When RaBiO<sub>2</sub>Br (space group Cmcm) is calculated with r2SCAN+rVV10, the density is 7.57 g/cm^3, the decomposition energy (negative if stable) is -98 meV atom⁻¹ and the atomization energy per atom is 4.41 eV atom⁻¹.